DFT results

| Formula | Space group | Method | Result |
|---|---|---|---|
| Cu12Pt3Ni | No. 123 | r²SCAN | (ρλ)_max (worst transport axis) 9.75 ×10⁻¹⁶ Ω m² |
| Sr2BeSi2O7 | P-421m | r²SCAN | cell volume per atom 12.5 Å3/atom |
| La5Ge2C2 | Pbam | r²SCAN | CIELAB lightness L* 76; color coordinate a* -1; color parameter b* 2; colour coordinate C* (CIELAB) 2 |
| Ca3Al2Ge2 | C2/m | r²SCAN | cell volume per atom 25.1 Å3/atom |